InN3ScY [C2/m, monoclinic]
functional: LDA
mean electron mass: 0.29 electron masses